{"formula": "NbHf2ScN4", "sg": "No. 10", "xc": "r²SCAN", "resistivity–mean free path product along the worst axis [×10⁻¹⁶ Ω m²]": 14.0}
{"formula": "AlZn4Pt3Sr2", "sg": "No. 115", "xc": "r²SCAN", "resistivity–mean free path product along the worst axis [×10⁻¹⁶ Ω m²]": 33.5}
{"formula": "ZnCu5La2", "sg": "No. 63", "xc": "r²SCAN", "resistivity–mean free path product along the worst axis [×10⁻¹⁶ Ω m²]": 30.9}
{"formula": "In3Rh2Ca3", "sg": "No. 189", "xc": "r²SCAN", "resistivity–mean free path product along the worst axis [×10⁻¹⁶ Ω m²]": 14.9}
{"formula": "GaIrTa", "sg": "No. 189", "xc": "r²SCAN", "resistivity–mean free path product along the worst axis [×10⁻¹⁶ Ω m²]": 36.1}
{"formula": "Zr2ScGe2", "sg": "No. 127", "xc": "r²SCAN", "resistivity–mean free path product along the worst axis [×10⁻¹⁶ Ω m²]": 31.0, "transport spin polarization Pt [%]": 40}
{"formula": "Rb3Ag2PdCl9", "sg": "P-3m1", "xc": "r2SCAN+rVV10", "resistivity–mean free path product along the worst axis [×10⁻¹⁶ Ω m²]": 84.9}
{"formula": "V3Te4", "sg": "No. 12", "xc": "r²SCAN", "resistivity–mean free path product along the worst axis [×10⁻¹⁶ Ω m²]": 60.7, "transport spin polarization Pt [%]": 84}